DFT results

We ran r2SCAN+rVV10 on a-(ZnO)0.6(SiO2)0.22(SnO2)0.18 (remark: a learned potential made the glass) and found that its mass per unit volume is 5.020 g/cm^3, its E-modulus is 93.6 GPa, its mean number of nearest neighbours around a cation is 4.49, its average bond distance is 1.936 angstrom and its ΔEf is -1.99 eV atom⁻¹.

When a-(Al2O3)0.468(SiO2)0.387(Ta2O5)0.145 is calculated with r2SCAN (remark: a learned potential made the glass), the dielectric constant κ (static) is 8.29.

When a-Ge32Se68 (at.%) is calculated with r2SCAN+D3 (remark: a learned potential made the glass), the formation energy E_f is -0.175 eV atom⁻¹.

When a-Ge21Te35S44 (at.%) is calculated with r2SCAN+rVV10 (remark: a learned potential made the glass), the mass per unit volume is 3.961 g/cm^3, the E-modulus is 17.1 GPa, the mean coordination number (MCN) is 2.46, the average bond distance is 2.402 angstrom and the ΔEf is -0.127 eV atom⁻¹.

We ran r2SCAN+rVV10 on a-(Al2O3)0.454(SiO2)0.462(La2O3)0.085 (remark: a learned potential made the glass) and found that its mass per unit volume is 3.390 g/cm^3, its E-modulus is 105 GPa, its mean number of nearest neighbours around a cation is 4.65, its average bond distance is 1.888 angstrom and its ΔEf is -3.21 eV atom⁻¹.

When a-(Ta2O5)0.84(BaO)0.113(Nb2O5)0.047 is calculated with r2SCAN with HSE06's shift (remark: a learned potential made the glass), the calculated E_Tauc is 4.53 eV and the real part of the refractive index at 633 nm is 2.090.

We ran r2SCAN on amorphous Co86Hf14 (remark: a learned potential made the glass) and found that its mass per unit volume is 10.27 g/cm^3, its mean coordination number (MCN) is 12.6, its average bond distance is 2.596 angstrom and its ΔEf is -0.0258 eV atom⁻¹.

We ran r2SCAN with HSE06's shift on amorphous Si61Al28B11 oxynitride with 45% N (remark: a learned potential made the glass) and found that its calculated E_Tauc is 5.08 eV and its real part of the refractive index at 633 nm is 1.761.